Calculated properties

DFT (PBEsol) predicts that Na₂MoCl₄F₂ in C2/m, no. 12 (remark: doubtful: the cell and its end members may not have kept one structure) has an alloy formation enthalpy from the P3̄1m parent compounds Na₂MoF₆ and Na₂MoCl₆ of 0.284 meV per atom.